First-principles data

Within SG4, a sheet of Sn3Hf2Se10 (C2/m, No. 12) (1 layer) is found to have a density of states within about 0.2 eV of the Fermi level of 0.237 states/eV per atom. Within PBEsol, the BiLaO3(0 1 0) surface (P2_1/c, No. 14) (6.3 Å film) is found to have a mean distance to the nearest neighbour of 2.200 Å, a distance between the film's outermost nuclei of 4.693 Å and a shortest distance between two atoms of 2.100 Å. A sheet of AsP (P3m1) (4 layers) was studied in rVV10, where its cleavage energy equals 0.45 J/m2. Within r2SCAN, MoHf2O6 (C2/m, No. 12) is found to have a reflectance at 589 nm of 16.67 %, a refractive index at 589 nm of 2.380, an extinction coefficient at 589 nm of 0.023, a refractive index at 193 nm of 2.487 and an extinction coefficient at 193 nm of 0.788. Within r2SCAN, Al4CuTi (I4/mmm, No. 139) is found to have a density of states within about 0.4 eV of the Fermi level of 0.746 states/eV per atom. the LaRb2CsF6(0 1 0) surface (C2/m, No. 12) (7.0 Å film) was studied in PBEsol, where its computed band gap equals 5.28 eV. Within PBEsol+D3(BJ), a neutral Na vacancy defect (Vac_{Na}) (next to 2 Cl and 4 H) in Na5HCl4 (I4/mmm, No. 139) (30-atom cell, from the pure elements) (remark: doubtful: it includes the strain energy of another functional's geometry) is found to have a formation energy of 3.31 eV. Within r2SCAN, rosiaite-type CaSb2O6 is found to have a hole mass (harmonic mean over directions) of 3.309 m_e. Within r2SCAN, the AlAuNb(11-20) surface (P-6m2, No. 187) (10.9 Å film) is found to have a surface energy of 1.77 J/m2. Ni5Pd4Co2 (C2/m, No. 12) was studied in HSE06, where its largest spin moment on one atom equals 2.386 μB. Al4GaAs2Sb3 (R3m, No. 160) was studied in HSE06, where its computed widest gap near the Fermi level equals 0.923 eV and its computed gap between filled and empty levels equals 0.923 eV. Within optPBE-vdW, Cr substituting for Ge (Cr_{Ge}) (site 2 of 2) in alpha-Ge3N4 (1 in 12) (remark: doubtful: it includes the strain energy of another functional's geometry) is found to have a substitution energy of -0.05 eV. Within vdW-DF-C09, the Pd3MgP(0 1 0) surface (P2_1/m, No. 11) (7.8 Å film) is found to have a density of states within about 0.2 eV of the Fermi level of 0.520 states/eV per atom. Ca2SiSe4 (Cmmm, No. 65) was studied in PET-OMat-S (machine-learned potential), where its formation energy equals -1.16 eV/atom. The (110) surface of TaW5Mo4 (P4/mmm) (8.9 Å film) was studied in r2SCAN+rVV10+SOC (remark: doubtful: it includes the strain energy of another functional's geometry), where its surface energy equals 3.65 J/m2. A (001) film of MgBaS2 (about 9 Å thick (on the ordered crystal's own axes), with Pb for the outermost Ba) was studied in PBEsol, where its ionization energy equals 5.45 eV.